Simulation summary

formula & space group & case & functional & result \\
\hline
BiSbBr6 & R3 & sheet, 2 layers & PBE0@PBE & calculated smallest direct gap 3.920 eV \\
HfPtGe2 & Pmn21 & (010) surface, d_slab = 11.5 Å & r2SCAN & density of states within about 0.2 eV of the Fermi level 0.499 states/eV per atom \\